LAK on r2SCAN geometries run on amorphous InGaZnO4, Zn atom (bonded to 4 O; 2.35 Å from the defect) at interstitial H (charge +1; as a hydroxyl; nearest metals Zn at 2.3 Å, Zn at 2.6 Å, Zn at 2.6 Å, Zn at 2.7 Å and Ga at 2.8 Å) (remark: such values missed their lab check; a learned potential made the glass) finished: quadrupole coupling C_Q of ⁶⁷Zn = -17.8 MHz